Computed values

compound & case & theory & remark & result \\
\hline
a-SiO$_2$ slab with 4.1 surface OH per nm² & reaction O-H* + AlMe3 → O-AlMe2* + CH4 (AlMe3 = trimethylaluminium), 1.45 nm² cell & ωB97M-V//r²SCAN+rVV10 & not checked against measurements; one patch of a glass that a learned potential made; the slab has a lower form & reaction energy to the adsorbed products, relative to the separated reactants -2.61 eV; ΔE$_r$ for non-interacting reactants going to non-interacting products -2.39 eV; desorption energy E$_{des}$ of the gas-phase product 0.22 eV \\
reaction Ru(EtCp)* + H* → Ru* + EtCpH* on Al-terminated RuAl(100) & EtCpH: 1-ethylcyclopentadiene & RPBE//rev-vdW-DF2 & this method puts whole depositions too far uphill & reaction energy E$_{rxn}$, non-interacting separate adsorbates 1.66 eV \\
SiH$_4$_ads → SiH$_3$_ads + H_ads on silicon-terminated NbSi$_2$(10$\bar{1}$2) & - & r²SCAN+rVV10//rev-vdW-DF2 & not checked against measurements & reaction energy E$_{rxn}$, non-interacting separate adsorbates -0.61 eV \\
transfer of one hydrogen atom from adsorbed Mo(NH$_3$)(PF$_3$)$_2$ to the Mo/N-terminated β-Mo$_2$N(001) surface to leave adsorbed Mo(NH$_2$)(PF$_3$)$_2$ & - & rev-vdW-DF2 & this method puts whole depositions too far uphill & reaction energy E$_{rxn}$, non-interacting separate adsorbates -0.66 eV \\
a-Al$_2$O$_3$ slab with 7.2 surface OH per nm² & reaction HfCpCl3 → Hf(C5H5)Cl2* + Cl* (with one of the surface's OH pulled off it and onto the Hf in the product's settled form; HfCpCl3 = trichloro(cyclopentadienyl)hafnium), 1.11 nm² cell & r²SCAN+rVV10 & not checked against measurements; one patch of a glass that a learned potential made; other bonds change too; the slab has a lower form & energy change from isolated reactants to adsorbed products, surface annealed -1.46 eV \\
the reaction SiH3CH2CHCH2* → CH2CHCH2* + SiH3* on Ni/Si-terminated NiSi(111) & - & r²SCAN+rVV10//rev-vdW-DF2 & not checked against measurements & reaction energy E$_{rxn}$, non-interacting separate adsorbates -1.19 eV \\
Mo (110), bare & reaction Ru(EtCp)(dmpd) → Ru(dmpd)* + EtCp* (Ru(EtCp)(dmpd) = (2,4-dimethylpentadienyl)(ethylcyclopentadienyl)ruthenium), 1.12 nm² cell & rev-vdW-DF2//r²SCAN+rVV10 & not checked against measurements & reaction energy to the adsorbed products, relative to the separated reactants -3.90 eV \\
the reaction Al(CH3CH(CH2)CH3)2I* → Al(CH3CH(CH2)CH3)I* + CH3CH(CH2)CH3* on Al-terminated Al3Ti(110) & - & RPBE//rev-vdW-DF2 & this method puts whole depositions too far uphill & reaction energy E$_{rxn}$, non-interacting separate adsorbates -0.50 eV \\
bare W(110) & reaction Si(nPr)Cl3 → SiC3H7* + Cl* + Cl* + Cl* (Si(nPr)Cl3 = trichloro(propyl)silane), 1.13 nm² cell & optB88-vdW//r²SCAN+rVV10 & not checked against measurements & energy change from isolated reactants to adsorbed products, surface annealed -4.90 eV \\
decomposition of adsorbed SiHN(CH$_3$)$_2$ to adsorbed SiN(CH$_3$)$_2$ and adsorbed H on the silicon-terminated (10$\bar{1}$1) face of hexagonal MoSi$_2$ & - & RPBE//rev-vdW-DF2 & not checked against measurements & reaction energy E$_{rxn}$, non-interacting separate adsorbates -0.51 eV \\
the reaction SiH2N(C(CH3)(NCH3))(CH3)* → SiHN(C(CH3)(NCH3))(CH3)* + H* on Ru(10-15) & - & r²SCAN+rVV10//rev-vdW-DF2 & not checked against measurements & reaction energy E$_{rxn}$, non-interacting separate adsorbates -0.62 eV \\
C$_2$H$_5$(ads) → CH$_3$(ads) + CH$_2$(ads) on Cu(111) & - & rev-vdW-DF2 & not checked against measurements & reaction energy E$_{rxn}$, non-interacting separate adsorbates 1.02 eV \\
reaction Al(CH3)* → Al* + CH3* on Al-terminated Al3Ta(110) & - & rev-vdW-DF2 & this method puts whole depositions too far uphill & reaction energy E$_{rxn}$, non-interacting separate adsorbates -0.06 eV \\
the reaction Me-amd* → CH3NC(CH3)NCH2* + H* on Al/Ir-terminated IrAl(110) & Me-amd: N,N'-dimethylacetamidinate & r²SCAN+rVV10//rev-vdW-DF2 & not checked against measurements & reaction energy E$_{rxn}$, non-interacting separate adsorbates -0.45 eV \\
the reaction HCHO* → HCO* + H* on Si-terminated C54-TiSi2(111) & - & rev-vdW-DF2 & not checked against measurements & reaction energy E$_{rxn}$, non-interacting separate adsorbates 0.25 eV \\
Si(111) with one Cl bonded to every outermost Si atom & etch step (*Si)SiCl3 → *SiCl + SiCl2(g) (SiCl2 leaving; once the site has reacted with 2 HCl), 1.15 nm² cell & HSE06-D3(BJ)//r²SCAN+rVV10 with a CCSD(T) cluster correction & r2SCAN+rVV10 missed its lab check on desorption; includes the strain of a crowded layer & ΔE to the separated products 0.37 eV; desorption energy of the product molecule 0.37 eV \\